Simulation summary

According to HSE06, a Ga dangling bond (backed by three N) after Br addition, near the interface of SiO2 on the polar faces of GaN (0.7 Å into the GaN from interface 1, the Ga face, (0001), of GaN against SiO2) (remark: one site in one model; the passivant also bonds to other atoms; this method missed its lab check) has a Fermi contact coupling of 79Br at the atom carrying the most spin, charge state +1 of 60.9 MHz.